delta′-dititanium nitride, aluminum-on-titanium substitution (Al_Ti), 1 in 20 by DFT (PBEsol) -> density of electronic states g(E) within roughly 0.4 eV on either side of the Fermi level 0.478 states/eV per atom